Computed values

Calculations on orthorhombic PZT 50/50 [Amm2, orthorhombic] with HSE06 yield a computed direct band gap of 3.900 eV. Calculations on orthorhombic CoAl4 [Ccce, orthorhombic] with LDA yield a density of states N(E) averaged over approximately EF ± 0.2 eV of 0.663 states/eV per atom. Calculations on L12 FeNi3 (+1.5% uniaxial strain along [001], other dimensions held) with optB88-vdW yield a net magnetic moment μ of 1.2 μB per atom. As measured, unstrained FeNi3 (Cu3Au type, Pm-3m) has a saturation moment per atom of 1.2 μB (ordered, approximate). Calculations on rhombohedral BiScAl2O6 [R3, rhombohedral] (on the lattice of BiFeAl2O6) with HSE06 yield a computed Eg of 4.2 eV. Calculations on B1 hafnium carbide (+2% uniaxial strain along [001], other dimensions held) with PBEsol yield a minimum optical phonon frequency ω_min at the Γ point (imaginary modes negative) of 401.5 1/cm. Calculations on monoclinic Ir2PtNiSi4 [Pm, monoclinic] (-3% biaxial strain in the (100) plane, other dimensions held) with rSCAN yield a computed Eg of 0.0 eV. Calculations on RuCoNi2 [F-43m] with PBE yield a density of states N(E) averaged over approximately EF ± 0.2 eV of 1.497 states/eV per atom, a Fermi-surface average of vF of 1.729 10⁵ m/s, a degree of spin polarisation around EF of 6.29 % and a maximum spin magnetic moment on a single atom of 1.708 μ_B. Calculations on Ge3Si5C4 [P3m1] with GFN1-xTB (tight binding) yield a minimum optical phonon frequency ω_min at the Γ point (imaginary modes negative) of -483.1 1/cm. With SevenNet-0 (machine-learned potential), we obtain for tetragonal Ca2MnFeSi2 [P-4m2, tetragonal] (+2.25% shear strain between [001] and [100]) a total energy per atom referenced to zero strain of 0.952 meV atom⁻¹ and a shear component of the stress tensor of 0.689 GPa. Calculations on tetragonal hafnium oxide [P42/nmc, tetragonal] (+3% shear strain between [001] and [100]) with HSE06@PBE yield a computed Eg of 6.5 eV. Experimentally, unstrained HfO2 (phase not stated) has a band gap of 6.0 eV. With PBE+D2, we obtain for Al3B5N8 [P3m1] a density of states N(E) averaged over approximately EF ± 0.4 eV of 0.168 states/eV per atom. Calculations on hexagonal RbCrS2O6 [P63mc, hexagonal] with PBE+U yield a V/N of 16 Å³ per atom. With PBEsol, we obtain for cubic zinc telluride a mass density of 5.729 g cm⁻³, an avg. NN distance rNN of 2.629 Å, a unit-cell parameter a of 6.071 Å and a Te-site bond length averaged over the 4 nearest neighbours of 2.629 Å. Measurements on it find a density of 5.636 g/cm³ (cubic, single crystal, 298 K) and a = 6.1 Å (cubic). With SevenNet-0 (machine-learned potential), we obtain for CdZn3Se2Te2 [Pm] (+1.2% biaxial strain in the (001) plane) a total energy per atom referenced to zero strain of 1.733 meV atom⁻¹ and a ⟨σ∥⟩ (tension positive) of 0.828 GPa. With PBEsol, we obtain for NiAl2 [Immm] (-2.4% biaxial strain in the (001) plane) a V/N of 13 Å³ per atom. Calculations on a sheet of SnSSe with TPSS yield a VBM depth below vacuum of 6.2 eV.